DFT results

Li2PbPBi [P4mm, no. 99]
functional: PET-MAD-S 1.6 (machine-learned potential)
lowest optical phonon at the zone centre (negative if imaginary): 34.63 cm⁻¹